Calculated properties

AgCu (R-3m, no. 166), (11-20) face, 5.5 Å thick film / GGA-PBEsol / work function 4.4 eV
Ni2Sn3 (R-3c), (0001) surface, 10.9 Å film / EV93 / work function 3.5 eV
Co3Ga2Ge2 (Immm), (100) surface, 5.8 Å film / GGA-PBEsol / work function 4.9 eV
YNi2Cu4 (I4/mmm, no. 139), (101) face, 3.8 Å thick film / GGA-PBEsol / work function 4.8 eV
La2Au (Pnma, no. 62), (001) face, 18.8 Å thick film / GGA-PBEsol / work function 2.7 eV
TiRuRhAl (F-43m), (110) surface, 10.6 Å film / optB88-vdW / work function 4.7 eV
Y3C, (11-20)-oriented film, t ≈ 7 Å, outermost Y atoms replaced with Lu / HSE / work function 2.9 eV
SrLa4Pt4, (100)-oriented film, roughly 10 angstroms thick, using the ordered phase's crystallographic axes, outermost lanthanum atoms replaced by scandium / GGA-PBEsol / work function 3.3 eV
Au2Cu3 (I4/mmm), (101) surface, 9.0 Å film / GGA-PBEsol / work function 4.8 eV
ScZrIn (I4mm, no. 107), (100) face, 8.2 Å thick film / HSE / work function 3.0 eV
Y2HfRh2 (P4/mbm), (100) surface, 13.9 Å film / GGA-PBEsol / work function 3.4 eV
Fe3CoPt4 (P4/mmm, no. 123), (110) face, 3.8 Å thick film / HISS (remark: doubtful: the cells may be in different spin or electronic states, so their differences needn't come from the stated change) / work function 4.9 eV
Mn2CoNi (I-4m2), (100) surface, 5.2 Å film / r²SCAN (remark: doubtful) / work function 4.0 eV
SrY2S3 (P-3m1, no. 164), (11-20) face, 7.9 Å thick film / HSE / work function 2.3 eV
SrMg2Rh (R3m, no. 160), (11-20) face, 9.2 Å thick film / HISS / work function 3.2 eV
CoNiInSb (P21, no. 4), (100) face, 9.7 Å thick film / WC / work function 4.3 eV